{"formula": "tetragonal GaIr3Ca2Ge4", "sg": "P-4m2", "xc": "r²SCAN", "distance between the nearest iridium and germanium atoms [Å]": 2.45, "distance between the nearest gallium and germanium atoms [Å]": 2.57, "distance between the nearest calcium and germanium atoms [Å]": 3.17}
{"formula": "cubic Ba2FeCmO6", "sg": "Fm-3m", "xc": "r2SCAN+U", "distance between the nearest iron and oxygen atoms [Å]": 1.98, "Cm–O nearest-neighbor distance [Å]": 2.18, "distance between the nearest barium and oxygen atoms [Å]": 2.94}
{"formula": "Tb6Br7", "sg": "C2/m", "xc": "r2SCAN+rVV10", "distance between the nearest terbium and bromine atoms [Å]": 2.81}
{"formula": "CsTi2OTe2", "sg": "P4/mmm", "xc": "r2SCAN+rVV10", "distance between the nearest titanium and oxygen atoms [Å]": 2.07, "distance between the nearest titanium and tellurium atoms [Å]": 2.86, "distance between the nearest cesium and tellurium atoms [Å]": 3.80}
{"formula": "rhombohedral GaPt6Y2B", "sg": "R-3m", "xc": "r²SCAN", "distance between the nearest platinum and boron atoms [Å]": 2.09, "distance between the nearest platinum and gallium atoms [Å]": 2.51, "distance between the nearest yttrium and platinum atoms [Å]": 3.01}
{"formula": "orthorhombic In2Cu3Ca", "sg": "Cmcm", "xc": "r²SCAN", "distance between nearest copper atoms [Å]": 2.36, "distance between the nearest copper and indium atoms [Å]": 2.64, "distance between the nearest calcium and copper atoms [Å]": 2.95}
{"formula": "CsKIn2Cl4", "sg": "P2/m", "xc": "r2SCAN+rVV10", "distance between the nearest indium and chlorine atoms [Å]": 3.14, "distance between the nearest potassium and chlorine atoms [Å]": 3.20, "distance between the nearest cesium and chlorine atoms [Å]": 3.34}
{"formula": "monoclinic HoTb2PmN4", "sg": "P2/m", "xc": "r²SCAN", "distance between the nearest terbium and nitrogen atoms [Å]": 2.45, "distance between the nearest holmium and nitrogen atoms [Å]": 2.47, "distance between the nearest promethium and nitrogen atoms [Å]": 2.50}
{"formula": "trigonal ordered Mg0.5Cd0.5S", "sg": "P3m1", "xc": "r²SCAN", "distance between the nearest cadmium and sulfur atoms [Å]": 2.45, "distance between the nearest magnesium and sulfur atoms [Å]": 2.48}
{"formula": "tetragonal SnMnMo2N", "sg": "P4/mmm", "xc": "r²SCAN", "distance between the nearest manganese and nitrogen atoms [Å]": 1.98, "distance between the nearest molybdenum and nitrogen atoms [Å]": 2.10, "distance between the nearest molybdenum and tin atoms [Å]": 2.89}
{"formula": "triclinic C5H11F3N2", "sg": "P-1", "xc": "r2SCAN+rVV10", "distance between the nearest hydrogen and fluorine atoms [Å]": 1.00, "distance between the nearest carbon and hydrogen atoms [Å]": 1.08, "distance between the nearest carbon and nitrogen atoms [Å]": 1.33}
{"formula": "monoclinic GeAsP", "sg": "P21", "xc": "r2SCAN+rVV10", "distance between the nearest arsenic and phosphorus atoms [Å]": 2.33, "distance between the nearest germanium and phosphorus atoms [Å]": 2.34}
{"formula": "tetragonal IrNi4La2Sb3", "sg": "P-4m2", "xc": "r²SCAN", "distance between the nearest nickel and iridium atoms [Å]": 2.51, "distance between the nearest nickel and antimony atoms [Å]": 2.51, "distance between the nearest lanthanum and antimony atoms [Å]": 3.33}
{"formula": "tetragonal AlTa5Si2", "sg": "I4/mcm", "xc": "r²SCAN", "distance between nearest silicon atoms [Å]": 2.41, "distance between the nearest tantalum and silicon atoms [Å]": 2.59, "distance between the nearest tantalum and aluminum atoms [Å]": 2.75}
{"formula": "hexagonal IrV3Zr2", "sg": "P63/mmc", "xc": "r²SCAN", "distance between nearest vanadium atoms [Å]": 2.54, "distance between the nearest vanadium and iridium atoms [Å]": 2.62, "distance between the nearest zirconium and vanadium atoms [Å]": 3.01}
{"formula": "Fr2KNbTe4", "sg": "I-42m", "xc": "r2SCAN+rVV10", "distance between the nearest niobium and tellurium atoms [Å]": 2.63, "distance between the nearest potassium and tellurium atoms [Å]": 3.43, "distance between the nearest francium and tellurium atoms [Å]": 3.79}
{"formula": "ZrNiCuAl", "sg": "F-43m", "xc": "r²SCAN", "distance between the nearest nickel and aluminum atoms [Å]": 2.66, "distance between the nearest zirconium and copper atoms [Å]": 2.66, "distance between the nearest zirconium and nickel atoms [Å]": 2.66}
{"formula": "RhIrZn6", "sg": "Pmm2", "xc": "r²SCAN", "distance between nearest zinc atoms [Å]": 2.58, "distance between the nearest iridium and zinc atoms [Å]": 2.60, "distance between the nearest rhodium and zinc atoms [Å]": 2.61}
{"formula": "Ba2Mn2PO3F7", "sg": "P21/c", "xc": "r2SCAN+U", "distance between the nearest phosphorus and oxygen atoms [Å]": 1.50, "distance between the nearest phosphorus and fluorine atoms [Å]": 1.60, "distance between the nearest manganese and fluorine atoms [Å]": 2.06, "distance between the nearest barium and fluorine atoms [Å]": 2.59}
{"formula": "NaAgCdS2", "sg": "P3m1", "xc": "r²SCAN", "distance between the nearest silver and sulfur atoms [Å]": 2.50, "distance between the nearest cadmium and sulfur atoms [Å]": 2.59, "distance between the nearest sodium and sulfur atoms [Å]": 2.94}
{"formula": "tetragonal Cr2MoV3", "sg": "P4/mmm", "xc": "r²SCAN", "distance between the nearest vanadium and chromium atoms [Å]": 2.56, "distance between the nearest vanadium and molybdenum atoms [Å]": 2.62}
{"formula": "trigonal V2NbSe2S4", "sg": "P3m1", "xc": "r2SCAN+rVV10", "distance between the nearest vanadium and sulfur atoms [Å]": 2.39, "distance between the nearest niobium and selenium atoms [Å]": 2.57}
{"formula": "trigonal AgLaBaCl6", "sg": "P-31c", "xc": "r2SCAN+rVV10", "distance between the nearest silver and chlorine atoms [Å]": 2.75, "distance between the nearest lanthanum and chlorine atoms [Å]": 2.79, "distance between the nearest barium and chlorine atoms [Å]": 3.06}
{"formula": "orthorhombic GaScCs2S4", "sg": "Fddd", "xc": "r2SCAN+rVV10", "distance between the nearest gallium and sulfur atoms [Å]": 2.30, "distance between the nearest scandium and sulfur atoms [Å]": 2.42, "distance between the nearest cesium and sulfur atoms [Å]": 3.62}